With r²SCAN+rVV10, we obtain for a free-standing ZrO₂ slab (parent phase: polar orthorhombic Pca21, orientation: (111), cation layers: 5) (polar along c, each face carrying 4 HF per 46 Å² surface cell) (remark: not checked against measurements) an average M–O_4c bond length on the negative polar face of 2.19 Å, an average net Bader charge of O with 4 cation neighbors at the P− surface of -1.34 e, a mean Bader charge of H2O bound to no cations (at the polarization's negative face) of 0.06 e, a ⟨d(M–H₂O)⟩ for H₂O bound to 1 cation on the P− face of 2.15 Å and a mean atoms-in-molecules (AIM) charge of H₂O linked to 1 cation on the negatively poled face of 0.04 e.
With r²SCAN+rVV10, we obtain for a free-standing HfO₂ slab (parent phase: polar orthorhombic Pca21, orientation: (001), cation layers: 2) (polar c axis, 1 F⁻ adsorbed on the positive surface and 1 O replaced by F on the negative surface per 26 Å² cell, faces labeled by the as-cut polarization) (remark: not checked against measurements; the film left that phase as it relaxed, and what it became depends on the search) a mean d(M–O_4c) at the P⁺ surface of 2.19 Å and an average Bader charge of 4-fold coordinated O on the positive polar surface of -1.34 e.
With r²SCAN+rVV10, we obtain for an m-Hf₀.₅Zr₀.₅O₂ (100) slab in vacuum (P21/c, 6 cation layers) (layer-by-layer Hf/Zr alternation, 1 O per surface exchanged for Cl (2 Cl per O) in a 27 Å² cell) (remark: not checked against measurements) a ⟨dM–O⟩ for surface μ_4-O of 2.20 Å and a Bader partial charge averaged over surface oxygen atoms bridging 4 cations of -1.36 e.
Calculations on a substrate-free film of 3 cation planes cut parallel to (110) from a halite-type MgO crystal (Fm-3m) (clean surface) with r²SCAN+rVV10 (remark: not checked against measurements) yield a ⟨dM–O⟩ for surface μ_4-O of 2.08 Å and a Bader partial charge averaged over surface oxygen atoms bridging 4 cations of -1.64 e.